DFT results

With transition-state theory on rev-vdW-DF2//r2SCAN+rVV10, we obtain for bis(ethylbenzene)molybdenum adsorbed on a full inhibitor layer of butylphosphonic acid (bound by BuPO3H2 → PC4H10O3* + ½ H2; 5.4 per nm²), less one molecule per cell, on clean W(110) surface (1.48 nm² cell, gas at 10 Pa) (remark: not checked against measurements; the reference layer relaxed to a lower form; with estimated vibrations) a log10 of the equilibrium fractional coverage by the intact molecule, ignoring reactions (250 °C) of -10.4.
With scalar-relativistic ωB97M-V, we obtain for an isolated neutral F–Ge atom pair (lowest electronic state found, head-on collision, by centre-of-mass energy) (remark: not checked against measurements) a distance of closest approach (at 1 eV) of 1.308 Å, a distance of closest approach (at 3 eV) of 1.267 Å, a distance of closest approach (at 10 eV) of 1.171 Å, a distance of closest approach (at 30 eV) of 1.030 Å, a distance of closest approach (at 100 eV) of 0.830 Å and a distance of closest approach (at 300 eV) of 0.616 Å.
With RPBE//rev-vdW-DF2, we obtain for CF3C(O)2CHC(CF3)O on Ir(111) (remark: the same calculation in rev-vdW-DF2 missed its lab check) a formation energy (against H2O(g), CH4(g), HF(g) and H2(g)) of 12.80 eV.
With ωB97M-V/C-PCM//B3LYP-D4, we obtain for the reaction H3PO4 + Si(OH)(OSiH3)2(NHSiH3) → SiH3(NH2) + Si(OH)(OSiH3)2(OP(O)(OH)2) in water (undissociated molecules at 1 mol/L in pure water, no explicit solvent) (remark: checked against only a few measurements) a Gibbs energy of reaction at 25 °C of -32.8 kJ/mol.